Relaxed structures from a DFT study of the aqueous oxidation of the Si-P bond of SiH2(OH)-PH2 (a cluster model of phosphorus-doped silicon) by H2O2 with NH3; 3 further explicit waters, its parts already together, multistep oxidation

They can include metastable forms and fragments. Learned potentials proposed many of the starting structures.

The reactants' complex (16 H, 1 N, 6 O, 1 P and 1 Si atoms, singlet), relaxed in B3LYP-D4 in a continuum of water:
25
pbc="F F F"
O -1.159 -0.083 -0.386
Si -2.684 0.379 -0.633
P -3.314 2.267 0.481
O 2.923 0.047 0.517
O 3.186 0.248 -0.886
N 0.446 1.254 1.274
O 0.801 0.337 -2.086
O 2.239 -2.515 0.636
O -0.458 -2.43 0.559
H -0.849 -3.109 -0.012
H -2.963 0.679 -2.07
H -3.669 -0.662 -0.207
H -2.782 1.866 1.738
H -2.172 3.027 0.107
H -0.257 0.739 0.649
H 2.271 0.312 -1.294
H 0.233 1.088 2.262
H 0.403 2.261 1.092
H 1.4 0.896 1.055
H 0.648 1.205 -2.489
H 2.706 -0.933 0.57
H 2.552 -2.993 -0.147
H 1.245 -2.52 0.566
H 0.017 0.19 -1.471
H -0.764 -1.551 0.174

The products' complex (16 H, 1 N, 6 O, 1 P and 1 Si atoms, singlet), relaxed in B3LYP-D4 in a continuum of water:
25
pbc="F F F"
O 0.561 -0.762 1.741
Si -0.907 -1.322 1.49
P -2.793 1.027 1.324
O -1.889 -0.209 0.672
O 0.949 1.853 1.904
N -0.606 0.495 -1.803
O 1.731 1.716 -0.751
O 2.276 -0.98 -0.205
O 0.804 -1.925 -2.29
H 0.758 0.865 1.894
H -0.941 -2.501 0.584
H -1.647 -1.634 2.745
H -3.859 1.017 0.383
H -2.147 2.132 0.699
H -1.214 0.297 -0.986
H 0.093 2.276 2.072
H -0.21 -0.409 -2.142
H 0.193 1.093 -1.487
H -1.14 0.96 -2.543
H 1.442 1.921 0.171
H 2.116 0.817 -0.655
H 1.64 -0.937 0.587
H 3.088 -1.398 0.117
H 0.306 -2.701 -1.993
H 1.395 -1.693 -1.529

An intermediate (16 H, 1 N, 6 O, 1 P and 1 Si atoms, singlet), relaxed in B3LYP-D4 in a continuum of water:
25
pbc="F F F"
O -0.33 1.919 1.768
Si -0.86 0.391 1.012
P -0.747 1.297 -1.106
O -1.352 -2.333 1.045
O -1.263 -1.234 0.095
N 2.783 0.356 -0.96
O 2.247 2.24 1.065
O 1.065 -1.87 -1.162
O -3.564 -1.587 -1.341
H -0.902 2.686 1.609
H 0.321 -0.295 1.598
H -2.156 0.286 1.743
H -1.54 2.435 -0.801
H -1.791 0.588 -1.755
H -2.276 -2.278 1.35
H 0.194 -1.682 -0.724
H 2.135 -0.471 -0.972
H 2.691 0.861 -1.848
H 2.558 1.012 -0.171
H 2.779 2.095 1.861
H 1.299 2.179 1.369
H 1.41 -2.654 -0.709
H 3.751 0.029 -0.866
H -3.733 -2.536 -1.248
H -2.719 -1.435 -0.85
